First-principles data

| formula | system | functional | remark | log10 of the forward rate constant in s⁻¹ at 200 °C | log10 of the forward rate constant in s⁻¹ at 300 °C | log10 of the forward rate constant in s⁻¹ at 400 °C |
|---|---|---|---|---|---|---|
| SiH3CH3* → SiH2CH3* + H* over Si-terminated CoSi2(111) in the presence of 3.4 acetylacetonate (acac) per nm² | 1.49 nm² cell, acac: acetylacetonate | harmonic transition-state theory on RPBE//rev-vdW-DF2 | the surface itself rearranges; the layer has a lower arrangement that the search missed; the reactant is unbound in this method, so this means little | -12.4 | -8.3 | -5.5 |